[rev-vdW-DF2] In2SeS (R3m), neutral S-on-Se antisite, 28-atom cell, from the pure elements: formation enthalpy = -0.28 eV
[DFT-PBEsol] Hf1 N2 Zr1 (P-3m1, #164), neutral N_i center, pure-element reservoirs, 32-atom supercell: formation enthalpy = 2.92 eV
[DFT-r2SCAN] Mo3 Nb1 Se8 (Pmm2, #25), neutral V_Mo center (site 3 of 3), pure-element reservoirs, 24-atom supercell (remark: doubtful: it includes the strain energy of another functional's geometry): formation enthalpy = 5.46 eV
[DFT-PBE] Ta2NbSi6 (C222), neutral Si-on-Ta antisite, 36-atom cell, from the pure elements: formation enthalpy = 4.26 eV
[MACE-MPA-0 (machine-learned potential)] Hf1 O8 Si1 Zr2 (I-4, #82), neutral Si_Zr center (4-fold site), pure-element reservoirs, 24-atom supercell: formation enthalpy = 2.94 eV
[vdW-DF-cx] Ge1 Si3 (Cm, #8), neutral V_Si center (site 1 of 9), supercell size: 36 atoms, chemical potential limit: Ge-rich (remark: doubtful: it includes the strain energy of another functional's geometry): formation enthalpy = 3.71 eV
[DFT-PBEsol] Ge1 Pd2 Pt2 Si1 (Pmmm, #47), neutral Pt_Si center, pure-element reservoirs, 24-atom supercell: formation enthalpy = 3.49 eV
[rVV10] Mo2S2SeTe (P3m1), neutral Mo-on-Te antisite, 24-atom cell, from the pure elements: formation enthalpy = 3.51 eV